Calculated properties

With rev-vdW-DF2, we obtain for Ga2TeS4 (C2/m) a conduction-band effective mass of 0.41 m_e.
With mBEEF, we obtain for monoclinic Mg3SrBa2O6 (C2, monoclinic) a conduction-band effective mass of 0.46 m_e.
With mBEEF, we obtain for Br replacing Cl (Br_Cl) (site 1 of 2) in trigonal Bi2STeCl2 (P3m1, trigonal) (1/8 substitution) a calculated widest band gap in the vicinity of the Fermi level of 1.246 eV and a calculated energy gap between occupied and unoccupied states of 1.246 eV.
With HSE06, we obtain for monoclinic BaC2 (barium dicarbide) (C2/c, monoclinic) a calculated minimum direct energy gap of 3.358 eV.